Formula	Space group	Method	Remark	Enthalpy of formation [eV/atom]
magnesium mercury zinc telluride (MgHg$_2$Zn$_2$Te$_5$)	R3m	r2SCAN+D3(BJ)-ATM	doubtful: it includes the strain energy of another functional's geometry	-0.47